Simulation summary

Within B2GP-PLYP-D3(BJ)//ωB97X-D3(BJ), gaseous Co(allyl) (name: (allyl)cobalt) (remark: not checked against measurements; this method's vertical and adiabatic electronic energies are in an impossible order, so at least one is poor) is found to have an EA_v of 0.31 eV.
gaseous Co(acac)(CO) (name: (acetylacetonato)(carbonyl)cobalt) was studied in PBE0-D3(BJ)//ωB97X-D3(BJ) (remark: not checked against measurements; the double hybrid and the other functionals disagree), where its EA_v equals 0.38 eV and its EA_adiab equals 0.62 eV.